At the optB88-vdW//r²SCAN+rVV10 level, the reaction O-H* + Hf(MeCp)2Me(OMe) → O-Hf(MeCp)2(OMe)* + CH4 (Hf(MeCp)2Me(OMe) = methoxo(methyl)bis(methylcyclopentadienyl)hafnium) on amorphous Al₂O₃ surface with an OH density of 7.2 nm⁻² (in-plane cell area 2.22 nm²) (remark: not checked against measurements; one patch of a glass that a learned potential made; the slab has a lower form) shows a reaction energy (from the separated reactants to the adsorbed products) of -2.89 eV, a reaction energy (from the separated reactants to the separated products) of -2.55 eV and a desorption energy of the gaseous product of 0.34 eV.
At the r²SCAN on PBEsol geometries level, randomly placed Fe atoms on Si sites in FeSi₂ (P4/mmm) (6.2 per 100 lattice sites, i.e. 9% of the Si sublattice, ferromagnetic initialization) (remark: this functional tends to overestimate metals' moments) shows a mean size of an atom's magnetic moment of 0.24 μB and a largest size of an atom's magnetic moment of 2.87 μB.